When hexagonal B$_2$Hf (uniaxial [11-20] strain of +1.5%) is calculated with WC, the D(E) averaged from about 0.2 eV below to about 0.2 eV above E$_F$ is 0.097 states/eV per atom.

When HfTiSi2 (space group Pmn21) is calculated with rMS-RPBEl, the D(E) averaged from about 0.2 eV below to about 0.2 eV above E$_F$ is 0.257 states/eV per atom.